AgCeCu$_{2}$ (#194), lattice parameters set to MgCeCu$_{2}$ values by DFT-PBEsol (remark: doubtful: the average over energy may be far from the value at the Fermi level itself, and can even change the other way) => average DOS within approximately ±0.2 eV of the Fermi level 2.057 states/eV per atom
LaCoSi (#129) by DFT-PBEsol => average DOS within approximately ±0.2 eV of the Fermi level 0.511 states/eV per atom, spin polarization around the Fermi energy 35.07 %, highest spin moment of any atom 0.367 Bohr magnetons
VGaSe$_{2}$ (#166) by revTPSS => average DOS within approximately ±0.2 eV of the Fermi level 0.576 states/eV per atom, mean Fermi speed 4.194 10⁵ m/s
TiTeSe$_{2}$ (#6) by mBEEF (remark: doubtful: the average over energy may be far from the value at the Fermi level itself, and can even change the other way) => average DOS within approximately ±0.2 eV of the Fermi level 0.155 states/eV per atom
MgTi3Co4 (R-3m) by LDA (VWN) => average DOS within approximately ±0.2 eV of the Fermi level 0.920 states/eV per atom, spin polarization around the Fermi energy 13.20 %, highest spin moment of any atom 0.430 Bohr magnetons
CdHg4Se2Te3 (C2/m) by PBEsol+D3(BJ) => average DOS within approximately ±0.2 eV of the Fermi level 0.474 states/eV per atom
TaTiW$_{4}$ (#12), -1.6% uniaxial strain parallel to [010] by DFT-r2SCAN => average DOS within approximately ±0.2 eV of the Fermi level 0.638 states/eV per atom, strain energy 4.596 meV/atom, stress along the uniaxial loading direction (positive for tension) -5.709 GPa
Ni$_{5}$Si$_{3}$ (#65) by DFT-r2SCAN => average DOS within approximately ±0.2 eV of the Fermi level 0.419 states/eV per atom